Computed values

1. PtS₄Sn (I4₁md, no. 109): r²SCAN-L density of states N(E) averaged over approximately EF ± 0.4 eV 0.584 states/eV per atom
2. NaMgSb (P4/nmm), +2% uniaxial strain along [110]: PBEsol lowest optical phonon frequency at Γ (imaginary shown as negative) 73.34 cm^-1
3. Fe₇Ga₃ (C2/m, no. 12): MACE-MPA-0 (machine-learned potential) atomic volume 12.4 Å^3/atom
4. Bi₂O₈PtZn (P2/m, no. 10): PET-OMat-S (machine-learned potential) Hill-averaged shear modulus GH 60.40 GPa, aggregate Young's modulus Y (VRH) 157.2 GPa, Poisson's ratio (Voigt–Reuss–Hill average) 0.302, isotropic aggregate VP 4.967 km s⁻¹, S-wave velocity of the polycrystalline material 2.648 km s⁻¹, Debye temperature ΘD from the average sound velocity 375.0 K